Compound; Case; Functional; Remark; Result
amorphous 2:1:1 indium-gallium-zinc oxide; "In atom (bonded to 5 O and 1 H; to 5 O without the defect; 1.98 Å from the defect) at an O vacancy holding one H (charge -1; as H on metal; the missing O was bonded to 1 Ga and 2 Zn; nearest metals Zn at 1.6 Å, Ga at 1.6 Å, Zn at 2.6 Å, Zn at 2.7 Å and Zn at 3.4 Å)"; LAK on r2SCAN geometries; "such values missed their lab check, which had only other elements; a learned potential made the glass; it may ionize in a larger cell; metals trap two of the electrons, and in HSE06 such forms are almost never as stable as charge +1"; nuclear quadrupole interaction constant C_Q(¹¹⁵In) 194 MHz
amorphous 1:4:1 indium-gallium-zinc oxide; "In atom (bonded to 5 O; 3.97 Å from the defect) at an O vacancy (charge +2; the missing O was bonded to 1 In and 2 Ga; nearest metals In at 1.8 Å, Ga at 2.2 Å, Ga at 2.5 Å, In at 3.2 Å and Ga at 3.5 Å)"; r2SCAN; "such values missed their lab check, which had only other elements; a learned potential made the glass; includes a lasting rearrangement of the glass"; "nuclear quadrupole interaction constant C_Q(¹¹⁵In) 134 MHz; EFG asymmetry parameter η 0.56"
amorphous 3:2:1 indium-gallium-zinc oxide; In atom (bonded to 6 O at 2.09 to 2.43 Å), quenched sample no. 5, free of defects; HSE06 on r2SCAN geometries; "such values missed their lab check, which had only other elements; a learned potential made the glass"; nuclear quadrupole interaction constant C_Q(¹¹⁵In) 219 MHz
amorphous InGaZnO4; "In atom (bonded to 6 O; 3.10 Å from the defect) at an O vacancy (charge +2; the missing O was bonded to 2 Ga and 1 Zn; nearest metals Zn at 2.1 Å, Ga at 2.4 Å, Zn at 2.9 Å, Ga at 2.9 Å and In at 3.1 Å)"; LAK on r2SCAN geometries; "such values missed their lab check, which had only other elements; a learned potential made the glass"; nuclear quadrupole interaction constant C_Q(¹¹⁵In) 151 MHz
amorphous 4:1:1 indium-gallium-zinc oxide; "In atom (bonded to 5 O and 1 H; to 6 O without the defect; 2.08 Å from the defect) at an O vacancy holding one H (charge +1; as H on metal; the missing O was bonded to 4 In; nearest metals In at 2.1 Å, In at 2.2 Å, In at 2.3 Å, In at 2.8 Å and In at 3.8 Å)"; LAK on r2SCAN geometries; "such values missed their lab check, which had only other elements; a learned potential made the glass"; nuclear quadrupole interaction constant C_Q(¹¹⁵In) 247 MHz
amorphous In-Zn mixed oxide with a molar In-to-Zn ratio of 2:1; "In atom (bonded to 5 O; 2.48 Å from the defect) at an O vacancy (charge +2; the missing O was bonded to 3 In and 1 Zn; nearest metals In at 2.3 Å, In at 2.5 Å, In at 2.6 Å, In at 2.8 Å and Zn at 2.9 Å)"; LAK on r2SCAN geometries; "such values missed their lab check, which had only other elements; a learned potential made the glass; includes a lasting rearrangement of the glass"; nuclear quadrupole interaction constant C_Q(¹¹⁵In) -186 MHz
amorphous 10:1:1 indium-gallium-zinc oxide; "In atom (bonded to 6 O; 3.57 Å from the defect) at an O vacancy with one H 3.3 Å away (charge -1; as H on metal; the missing O was bonded to 2 Ga and 1 Zn; the metals nearest to the vacant site are Ga at 1.6 Å, In at 2.0 Å, Ga at 2.2 Å, Zn at 3.3 Å and In at 3.7 Å)"; LAK on r2SCAN geometries; "such values missed their lab check, which had only other elements; a learned potential made the glass; it may ionize in a larger cell; metals trap two of the electrons, and in HSE06 such forms are almost never as stable as charge +1; includes a lasting rearrangement of the glass"; nuclear quadrupole interaction constant C_Q(¹¹⁵In) 142 MHz
amorphous In-Ga oxide (In:Ga = 2:1); "In atom (bonded to 6 O; 2.76 Å from the defect) at interstitial H (charge +1; as a hydroxyl; nearest metals In at 2.5 Å, In at 2.5 Å, In at 2.8 Å, In at 3.0 Å and In at 3.1 Å)"; HSE06 on r2SCAN geometries; "such values missed their lab check, which had only other elements; a learned potential made the glass; the sign means little, as η is near 1"; nuclear quadrupole interaction constant C_Q(¹¹⁵In) 291 MHz
amorphous In-Ga mixed oxide with a molar In-to-Ga ratio of 1:1; "In atom (bonded to 6 O; 3.79 Å from the defect) at an O vacancy with one H 2.1 Å away (charge -1; as H on metal; the missing O was bonded to 2 In and 1 Ga; the metals nearest to the vacant site are Ga at 1.6 Å, In at 2.0 Å, In at 2.2 Å, In at 3.7 Å and Ga at 3.7 Å)"; HSE06 on r2SCAN geometries; "such values missed their lab check, which had only other elements; a learned potential made the glass; it may ionize in a larger cell; metals trap two of the electrons, and in HSE06 such forms are almost never as stable as charge +1; the sign means little, as η is near 1"; nuclear quadrupole interaction constant C_Q(¹¹⁵In) -207 MHz
amorphous 3:1:1 indium-gallium-zinc oxide; "In atom (bonded to 5 O; to 6 O without the defect; 2.61 Å from the defect) at an O vacancy (charge 0; the missing O was bonded to 4 In; nearest metals In at 1.9 Å, In at 2.3 Å, In at 2.6 Å, In at 2.6 Å and In at 2.8 Å)"; HSE06 on r2SCAN geometries; "such values missed their lab check, which had only other elements; a learned potential made the glass; it may ionize in a larger cell"; nuclear quadrupole interaction constant C_Q(¹¹⁵In) 185 MHz
amorphous In-Ga mixed oxide with a molar In-to-Ga ratio of 3:1; In atom (bonded to 6 O at 2.07 to 2.50 Å), quenched sample no. 7, free of defects; r2SCAN; "such values missed their lab check, which had only other elements; a learned potential made the glass"; "nuclear quadrupole interaction constant C_Q(¹¹⁵In) 255 MHz; EFG asymmetry parameter η 0.50"
amorphous In-Ga-Zn oxide (In:Ga:Zn = 1:3:2); "In atom (bonded to 5 O; 3.59 Å from the defect) at interstitial H (charge -1; as a hydroxyl; nearest metals Ga at 2.4 Å, Zn at 2.4 Å, In at 2.7 Å, Ga at 3.0 Å and Ga at 3.0 Å)"; r2SCAN; "such values missed their lab check, which had only other elements; a learned potential made the glass; metals trap two of the electrons, and in HSE06 such forms are almost never as stable as charge +1; the sign means little, as η is near 1"; "nuclear quadrupole interaction constant C_Q(¹¹⁵In) -224 MHz; EFG asymmetry parameter η 0.95"
amorphous In-Ga mixed oxide with a molar In-to-Ga ratio of 1:2; "In atom (bonded to 6 O; 3.96 Å from the defect) at an O vacancy holding one H (charge +1; as H on metal; the missing O was bonded to 3 Ga; nearest metals Ga at 1.9 Å, Ga at 2.3 Å, Ga at 2.7 Å, Ga at 2.9 Å and Ga at 2.9 Å)"; HSE06 on r2SCAN geometries; "such values missed their lab check, which had only other elements; a learned potential made the glass"; nuclear quadrupole interaction constant C_Q(¹¹⁵In) 160 MHz
amorphous 5:1:6 indium-gallium-zinc oxide; "In atom (bonded to 5 O; 2.83 Å from the defect) at an O vacancy holding one H (charge +1; as H on metal; the missing O was bonded to 3 In and 1 Zn; nearest metals Zn at 2.0 Å, In at 2.3 Å, In at 2.4 Å, In at 2.8 Å and In at 2.8 Å)"; LAK on r2SCAN geometries; "such values missed their lab check, which had only other elements; a learned potential made the glass; the sign means little, as η is near 1"; nuclear quadrupole interaction constant C_Q(¹¹⁵In) -190 MHz
a-In2O3; "In atom (bonded to 5 O; 3.87 Å from the defect) at interstitial H (charge -1; as H on metal; nearest metals In at 1.9 Å, In at 2.0 Å, In at 2.8 Å, In at 3.0 Å and In at 3.3 Å)"; r2SCAN; "such values missed their lab check, which had only other elements; a learned potential made the glass; usually not the lowest form at this charge; the sign means little, as η is near 1"; "nuclear quadrupole interaction constant C_Q(¹¹⁵In) -149 MHz; EFG asymmetry parameter η 0.90"
amorphous In-Zn mixed oxide with a molar In-to-Zn ratio of 5:1; "In atom (bonded to 6 O; to 5 O without the defect; 3.50 Å from the defect) at interstitial H (charge -1; as a hydroxyl; nearest metals Zn at 2.2 Å, In at 2.4 Å, In at 2.5 Å, In at 2.7 Å and In at 3.1 Å)"; r2SCAN; "such values missed their lab check, which had only other elements; a learned potential made the glass; the structure isn't a minimum in HSE06; it may ionize in a larger cell; metals trap two of the electrons, and in HSE06 such forms are almost never as stable as charge +1; includes a lasting rearrangement of the glass"; "nuclear quadrupole interaction constant C_Q(¹¹⁵In) -251 MHz; EFG asymmetry parameter η 0.81"